DFT results

When a two-atom system of uncharged Be and Cu in free space (best candidate found for the electronic ground state) is calculated with scalar-relativistic r²SCAN, the highest occupied orbital energy (0.35 Å apart) is -5.15 eV, the highest occupied orbital energy (0.4 Å apart) is -5.09 eV, the highest occupied orbital energy (0.45 Å apart) is -5.01 eV, the highest occupied orbital energy (0.5 Å apart) is -4.91 eV, the highest occupied orbital energy (0.6 Å apart) is -4.70 eV and the highest occupied orbital energy (0.7 Å apart) is -4.11 eV.
When the etch step (*O)SiF3 + HCl(g) → *OH + SiClF3(g) (HCl breaking the last Si-O back bond; once the site has reacted with 2 HF) on OH-covered amorphous SiO2 (4.1 nm⁻²) (site with one Si atom initially bonded to three F (1.56, 1.57, 1.57 Å) and one O (1.60 Å), 1.45 nm² surface cell) is calculated with ωB97M-V//r²SCAN+rVV10 (remark: not checked against measurements; a better way to the gas may need less; one patch of a glass that a learned potential made; one site of one small amorphous model; the surface is metastable, as it has a lower form), the desorption energy of the gaseous product is 0.40 eV.
We ran HSE06 (partly with r²SCAN force constants) + T-matrix and Boltzmann transport on interstitial Zn in diamond-cubic Ge (Fd-3m) (neutral, 1e20 defects/cm³, 300 K, relaxation-time approximation) (remark: the same calculation in r2SCAN missed its lab check; from a small supercell, whose images affect the defect strongly) and found that its phonon frequency (below which 50% of the heat is carried) is 0.97 THz and its phonon mean free path (below which 50% of the heat is carried) is 1100 nm.
When F trapped at a vacancy of N in titanium mononitride (Fm-3m, cubic) (F adjacent to 6 Ti and 12 N) is calculated with r²SCAN (remark: not checked against measurements), the binding energy of interstitial F to the vacancy (positive if they attract, without zero-point energy) is 5.67 eV and the binding energy of interstitial F to the vacancy (positive if they attract, with zero-point energy) is 5.73 eV.